DFT results

According to HSE06 hybrid DFT, an ordered KCd₀.₅Zn₀.₅Bi(11-20) slab (P-6m2) (thickness t = 4.8 Å) has a calculated band-gap energy of 1.48 eV.